First-principles data

According to PBEsol+DMFT, monoclinic Mn2CoBi3S6 (space group C2/m, #12) has a max. long-lived d moment (PM state) of 2.485 μ_B and a largest instantaneous d-shell magnetic moment of 2.850 μ_B.

According to PBEsol+DMFT, Pb(Mo) in β-molybdenum digermanide (space group I4/mmm, #139) (20% Pb-doped) has a max. long-lived d moment (PM state) of 0.098 μ_B and a largest instantaneous d-shell magnetic moment of 1.761 μ_B.